Calculated properties

Ni2Si [Pnma], Cu on Ni's site, the 4c Ni site whose nearest neighbor is Si at 2.29 Å
functional: RPBE + defect scattering theory
remark: not checked against measurements
residual resistivity in the dilute limit (averaged over directions): 3.12 μΩ cm per at.%

hydroxylated anatase TiO2(001), with 4.7 terminal OH per nm², reaction O-H* + MoO2Cl2 → O-MoO2Cl* + HCl (first ligand exchange), 1.28 nm² cell
functional: r²SCAN+rVV10
remark: a more strongly bound state lies off this path
zero-point correction to the activation barrier (from the adsorbed state): -0.02 eV
zero-point correction to the adsorption energy before reaction: 0.04 eV

β-Si3N4 [P63/m], C on Si's site next to P on Si's site, charge -1, C1 symmetry, local vibrational mode: the highest of 5, mainly a stretch of N-P
functional: DFT (r2SCAN)
share of the mode's kinetic energy (on an N 1.54 Å from the defect's P): 0.76
share of the mode's kinetic energy (on the defect's P): 0.17
share of the mode's kinetic energy (on a nearby Si): 0.03

Al adatom on Al-terminated θ-CuAl2(211), bulk-terminated, minimum-surface-energy termination
functional: r²SCAN + transition-state theory with r²SCAN vibrations
remark: this method missed its lab check on pure metals' adatoms; this ideal face wouldn't be stable in equilibrium
log10 of the defect's own diffusion coefficient in cm²/s at 300 °C (along [-111]): -7.7

fluorinated m-ZrO2(001), with 7.5 bridging F per nm², after adsorbing 5.6 HF per nm², removal of one surface atom as ZrF4(g), periodic surface cell, 1.07 nm² in area
functional: RPBE//r²SCAN+rVV10
remark: not checked against measurements; a rebuilt layer, which a real surface needn't reach; an upper bound
removal energy (at the easiest site found, with any ligands taken from the surface): 0.71 eV

wurtzite-type GaN, (0001) film, -3% epitaxial strain
functional: DFT-LDA
remark: not checked against measurements
longitudinal sound speed along c at open circuit: 8.57 km/s

Si(111) with every top Si atom bearing a single H, etch step (*Si)3SiH + H2O(g) + NH3(g) → (*Si)3Si(OH) + H2(g) + NH3(g) (H2O replacing H, with NH3 as the proton's relay), periodic surface cell, 1.15 nm² in area
functional: r²SCAN+rVV10
remark: the saddle covers only part of the step
Si-O distance at the transition state (a bond that the reaction forms): 1.71 Å
N-H distance at the transition state (a bond that the reaction forms): 1.02 Å
H-H distance at the transition state (a bond that the reaction forms): 1.09 Å
O-H distance at the transition state (a bond that the reaction breaks): 2.30 Å
N-H distance at the transition state (a bond that the reaction breaks): 1.22 Å
Si-H distance at the transition state (a bond that the reaction breaks): 1.72 Å

OH-terminated amorphous HfO2 (6.7 OH nm⁻²), reaction OH* + iPrOH → OiPr* + H2O (iPrOH = isopropanol), 1.19 nm² periodic slab, gas held at 10 Pa
functional: transition-state theory on r²SCAN+rVV10
remark: this method missed its lab check on sticking probabilities; one patch of a glass that a learned potential made
log10 of the net rate per site in s⁻¹, ignoring competing reactions (150 °C): 3.7
log10 of the net rate per site in s⁻¹, ignoring competing reactions (250 °C): 4.1
log10 of the net rate per site in s⁻¹, ignoring competing reactions (350 °C): 4.0
log10 of the net rate per site in s⁻¹, ignoring competing reactions (450 °C): 3.8

one Ir atom on free-standing pristine hexagonal bilayer SiO2, at the transition state for passing through
functional: r²SCAN+rVV10
remark: the top is a crossing of two electronic states
distance from the sheet's mid-plane: 2.47 Å
Bader charge of Ir: 0.00 e
Hirshfeld moment of Ir: 0.97 μB
net spin moment: 1 μB
shortest Ir-O distance: 2.46 Å
shortest Ir-Si distance: 3.11 Å

tin-doped silicon (Fd-3m) with a substitutional dopant concentration of 9.2×10²⁰ cm⁻³ (1.85 at.%), neutral dopants in a periodic supercell, undoped r2SCAN lattice parameters, without SOC
functional: TASK on r²SCAN geometries
remark: not checked against measurements
dopant scattering potential for electrons (rms matrix element times cell volume, between states 1.09 Å⁻¹ apart and 0.14 eV from the band edge): 10 eV Å³

Al_6 adsorbed on NH-for-N substituted TiN(111) (the next N layer fully replaced by NH), not reacted with the substrate
functional: r²SCAN+rVV10
remark: this method missed its lab check; an idealized termination
energy of the heaped or upright form less the flat-lying form: -2.26 eV

amorphous indium gallium oxide with an atomic In:Ga ratio of 2:1, O atom (neighbours Ga at 1.91 Å (which has 4 O), Ga at 1.97 Å (5 O), In at 2.23 Å (5 O), In at 2.26 Å (5 O); 2.9 Å from the defect) at an O vacancy (charge +2; the missing O was bonded to 2 In and 1 Ga; nearest metals Ga at 1.8 Å, In at 2.5 Å, In at 2.6 Å, In at 2.9 Å and In at 3.4 Å)
functional: LAK on r²SCAN geometries
remark: such values missed their lab check; a learned potential made the glass; includes a lasting rearrangement of the glass
quadrupole coupling C_Q of ¹⁷O: -2.98 MHz
field-gradient asymmetry η: 0.20

Si2H6* → SiH3SiH2* + H* on Mo(110) already carrying 1.7 × 10¹⁴ (CH3)3CN/cm², slab area 1.75 × 10⁻¹⁴ cm² per cell
functional: r²SCAN+rVV10//rev-vdW-DF2
remark: the same calculation in rev-vdW-DF2 missed its lab check on clean surfaces' barriers; an adsorbed state may be short-lived; only a state on top of the layer, and a chemisorbed one may have been missed; it may split as it lands; the saddle is mainly another motion than the bond's breaking
activation barrier from the adsorbed reactant: 0.00 eV

a single Ir adatom on bare TaC(100)
functional: r²SCAN+rVV10
distance to the nearest C atom (at its lowest site): 1.88 Å
height above the clean surface's outermost atom (at its lowest site): 1.67 Å
Bader charge (at its lowest site): -0.64 e
magnitude of its Hirshfeld spin moment (at its lowest site): 0.00 μB

amorphous In-Zn oxide (In:Zn = 1:3), O atom (bonded to 2 In and 2 Zn; 3.13 Å from the defect) at interstitial H (charge +1; as a hydroxyl; nearest metals Zn at 2.5 Å, Zn at 2.5 Å, Zn at 2.5 Å, Zn at 2.6 Å and Zn at 2.7 Å)
functional: DFT (r2SCAN)
remark: such values missed their lab check; a learned potential made the glass
quadrupole coupling C_Q of ¹⁷O: -1.89 MHz
field-gradient asymmetry η: 0.44

Gd,Sc-codoped polar orthorhombic (Pca2_1) HfO2 with Gd on 3.12% and Sc on 3.12% of the cation sites and compensating vacancies on 1.56% of the O sites, no applied stress, random alloy modelled by one Hf30GdScO63 SQS, single-domain, axis convention: 1 the longest axis, 3 parallel to P on the fluorite-referenced branch
functional: DFT (PBEsol)
remark: not checked against measurements
piezoelectric constant e33: -1.23 C/m²
piezoelectric constant e31: -1.35 C/m²
piezoelectric constant e32: -1.26 C/m²
piezoelectric constant e15: -0.19 C/m²
piezoelectric constant e24: 0.67 C/m²

glassy InGaZnO4, O atom (bonded to 1 In and 3 Zn at 1.96 to 2.17 Å), quenched structure 6, no defects
functional: r²SCAN with semicore states
remark: such values missed their lab check; a learned potential made the glass
quadrupole coupling C_Q of ¹⁷O: -1.27 MHz

α-Al2O3 [R-3c], vacancy of Al, charge +2, spin 3/2, about C1 symmetry, nucleus: O with 1 O at 1.48 Å and 2 Al at 2.07 to 2.08 Å, 2.71 Å from the atom with the most spin
functional: PBEsol on HSE06 geometries
remark: a lower, rearranged state exists; the state is in doubt
isotropic ¹⁷O hyperfine coupling a: -6.07 MHz
axial ¹⁷O hyperfine coupling b (A∥ = a + 2b): -5.89 MHz
quadrupole coupling eQVzz/h of ¹⁷O: -18.6 MHz
net spin on the atom (in its Voronoi cell): 0.148 electrons

α-quartz SiO2 [P3221], Ge on Si's site next to N on O's site, charge +1, spin 1, about C1 symmetry, nucleus: O with 1 Si at 1.63 Å and 1 Ge at 1.71 Å, 2.7 Å from the atom with the most spin
functional: r²SCAN on HSE06 geometries
quadrupole coupling eQVzz/h of ¹⁷O: -6.39 MHz
net spin on the atom (in its Voronoi cell): 0.040 electrons

the aqueous cleavage of the Si-H bond of Si(GeH3)3-H (a cluster model of SiGe) by water, 3 further explicit waters, in pure water, associative path
functional: LC-ωPBE-D3(BJ)/SMD//B3LYP-D4
remark: this method missed its lab check
Gibbs energy of the reactant complex relative to the separated reactants (25 °C): 19.9 kJ/mol
Gibbs energy of the intermediate relative to the separated reactants (adduct, 25 °C): 125.3 kJ/mol
Gibbs energy of the second transition state relative to the separated reactants (Si-H breaks and 2 H transfers, 25 °C): 145.9 kJ/mol
Gibbs energy of the product complex relative to the separated reactants (25 °C): -22.8 kJ/mol

amorphous Ga-Zn oxide (Ga:Zn = 1:1), O atom (bonded to 2 Ga and 1 Zn at 1.81 to 1.94 Å), defect-free, quenched sample 2
functional: DFT (r2SCAN)
remark: such values missed their lab check; a learned potential made the glass
quadrupole coupling C_Q of ¹⁷O: 5.72 MHz
field-gradient asymmetry η: 0.47

splitting of LuF(g) into atomic lutetium and atomic fluorine
functional: ωB97M-V//ωB97X-D3(BJ)
remark: not checked against measurements; includes a large, rough spin-orbit shift; an atom's spin-orbit lowering may be too small
bond dissociation energy at 0 K: 7.33 eV

F⁺ fragment ion production via e⁻ + RuOF2 → RuOF + F⁺ + 2e⁻ in the gas phase
functional: r²SCAN-D4//ωB97X-D3(BJ)
remark: not checked against measurements; a ground state's spin is unsure
thermochemical threshold energy at 0 K: 22.07 eV

Σ21 (541)[-111] symmetric tilt grain boundary in CsCl-type IrAl
functional: PBEsol+SOC + Landauer transport
remark: the same calculation in r2SCAN missed its lab check on pure metals' clean boundaries; may not be converged
specific resistance: 9.22 fΩ m²
mean electron reflection probability: 73.9 %
Landauer conductance per area: 0.08015 ×10¹⁵ S/m²

CO2 adsorbed on CO-precovered Ru(0001) with 9.8 CO per nm², slab area 1.02 × 10⁻¹⁴ cm² per cell
functional: rev-vdW-DF2
remark: this method missed its lab check on clean surfaces
adsorption energy (negative if bound): -0.49 eV

the gas-phase dissociation HfI(NMe2)⁺ → Hf(NMe2)⁺ + I
functional: ωB97M-V//ωB97X-D3(BJ)
remark: not checked against measurements
dissociation energy at 0 K: 2.90 eV

glassy Ga2O3, O atom (bonded to 3 Ga; 2.89 Å from the defect) at an O vacancy (charge 0; the missing O was bonded to 3 Ga; nearest metals Ga at 1.4 Å, Ga at 1.5 Å, Ga at 2.3 Å, Ga at 3.2 Å and Ga at 3.6 Å)
functional: DFT (r2SCAN)
remark: not checked against measurements; a learned potential made the glass; with the core hole its sign may differ
initial-state O 1s binding-energy shift (relative to its element's mean in the defect-free film): 0.01 eV
initial-state O 1s binding-energy shift (relative to the same atom without the defect): 0.03 eV

Cu at the Rh(111)/TiN(111) coincidence interface with N-terminated TiN, solute at its lowest-energy site, one per 1.00 nm², with TiN strained -0.4% and -0.4% to fit a 16:13 surface-cell match at 13.9° rotation
functional: DFT (r2SCAN)
remark: an idealized interface, with no sites tried inside the TiN
shortest Cu-N distance from the solute: 2.22 Å
shortest Cu-Rh distance from the solute: 2.56 Å
Bader charge of the Cu solute: 0.40 e
Voronoi volume of the Cu solute: 12.9 Å³

monoclinic Al8Mo3 [C2/m], molybdenum vacancy defect, Mo(4i), β = 101°
functional: PBEsol + defect scattering theory
remark: not checked against measurements; only the initial slope, as a whole at.% may add far less; may not be converged with the cell's size
residual resistivity in the dilute limit (averaged over directions): 13900 μΩ cm per at.%

initially clean RuAl(110) after adsorption of 8.0 N atoms per nm², periodic surface cell, 1.00 nm² in area
functional: r²SCAN+rVV10
remark: r2SCAN+rVV10's magnetism here may be an artefact; this coverage is unstable against its neighbours, or a lower structure was missed
mean Bader charge before the modification (surface Al bonded to 2 N of the added atoms): 1.72 e
mean Bader charge after the modification (surface Al bonded to 2 N of the added atoms): 2.30 e
mean length of the intact back bonds to Ru before the modification (surface Al bonded to 2 N of the added atoms): 2.574 Å
mean length of the intact back bonds to Ru after the modification (surface Al bonded to 2 N of the added atoms): 2.604 Å

the reaction CH3CH(CH3)NCH2* → CH3CH(CH3)NCH* + H* on Al/Ni-terminated NiAl(110)
functional: harmonic transition-state theory on optB88-vdW//rev-vdW-DF2
remark: the same calculation in rev-vdW-DF2 missed its lab check on barriers
log10 of the forward rate constant in s⁻¹ (200 °C): 8.6
log10 of the forward rate constant in s⁻¹ (300 °C): 9.4
log10 of the forward rate constant in s⁻¹ (400 °C): 9.9
log10 of the backward rate constant in s⁻¹ (300 °C, per site at unit coverages): 7.8
log10 of the reaction probability per collision from the gas (300 °C): 0.0

anatase TiO2 supercell of 8 formula units with 1 Lu and 1 Ta substituting for Ti, minimum-energy configuration among those examined, no residual stress, sp. gr. P2, anatase parent-cell axes (a ≤ b), monodomain at constant strain and 0 K
functional: DFT (PBEsol)
remark: the same calculation in r2SCAN+rVV10 missed its lab check; functionals disagree over twofold along one direction; functionals disagree on whether it's polar; the cell is polar, so this may be a frozen ferroelectric's response
lowest principal static permittivity: 22.1
middle principal static permittivity: 62.8
highest principal static permittivity: 75.0